F-terminated m-HfO₂(1̄11) (18.3 F nm⁻²), surface Hf atom (bonded to 5 F and 2 O, and to Cl of the adsorbate; 1.1 Å below the adsorbate-free surface's top heavy atom) beside intact adsorbed AlCl3, at a coverage of 0.76/nm² | r²SCAN ΔSCF on r²SCAN+rVV10 geometries (remark: its lab check passed, but had no case like this; the surface is metastable, as it has a lower form; a bond of the surface opens; less sure for a transition metal in a compound) | initial-state contribution to the substrate-referenced hafnium 4f7/2 binding-energy shift: 1.81 eV
bare (0001)-oriented slab of hexagonal La₂O₃, Hf atom (bonded to 3 N and 5 C, and to O of the surface) of intact adsorbed HfCp(NMe2)3, at a coverage of 0.83/nm² | r²SCAN ΔSCF on r²SCAN+rVV10 geometries (remark: not checked against measurements; less sure for a transition metal in a compound) | initial-state part of the Hf 4f7/2 shift (relative to Hf bonded to 3 N and 5 C in gaseous HfCp(NMe2)3): 1.06 eV